{"compound": "LaScCo₁₀", "space_group": "Pmmm", "method": "r²SCAN", "magnetization M [μB/atom]": 1.30}
{"compound": "Rb2Pt3S4", "space_group": "Fmmm", "method": "r2SCAN+rVV10", "calculated band-gap energy [eV]": 1.55}
{"compound": "BeZnGe₂As₄", "space_group": "I4̄", "method": "r²SCAN", "absolute value of eQV_zz/h at the zinc nucleus [MHz]": 0.909, "position of the highest-frequency peak in the zinc NQR spectrum [MHz]": 0.273, "electric field gradient V_zz at As [×10²¹ V/m²]": -19.6, "asymmetry parameter η of the As EFG tensor": 0.70, "absolute value of eQV_zz/h at the arsenic nucleus [MHz]": 147, "position of the highest-frequency peak in the arsenic NQR spectrum [MHz]": 79.5}
{"compound": "Ti₃NTe", "space_group": "Cmcm", "method": "r²SCAN", "Drude plasma frequency [eV]": 2.63, "√⟨v_F²⟩ [×10⁵ m/s]": 2.27, "bulk resistivity × electron mean free path [×10⁻¹⁶ Ω m²]": 17.6, "smallest intraband plasma frequency [eV]": 1.72, "plasma frequency along the direction where it is highest [eV]": 3.08, "product of bulk resistivity and mean free path (ρ_0λ) along the optimal axis [×10⁻¹⁶ Ω m²]": 12.7}